Calculated properties

Within vdW-DF2, NO adsorbate on a clean RuAl(110) substrate (molecularly adsorbed at 1.00 per nm²) (remark: at best metastable, as a reacted form is lower in r2SCAN+rVV10) is found to have a shortest adsorbate–surface N–Ru distance of 1.80 Å.

Within rev-vdW-DF2, NH2NH adsorbed on Ru(0001) precovered with 1.3 dmbd per nm² (1.59 nm² cell, dmbd: 2,3-dimethylbutadiene) is found to have a shortest N-Ru distance (adsorbate N, surface Ru) of 2.12 Å, a length of the N–H bond in the adsorbed state of 1.03 Å and a nitrogen–nitrogen bond length in the adsorbate of 1.45 Å.

NEt3 adsorbed on bare RuO2(110) (molecularly adsorbed at 0.85 per nm²) was studied in rev-vdW-DF2, where its shortest adsorbate–surface N–Ru distance equals 2.40 Å.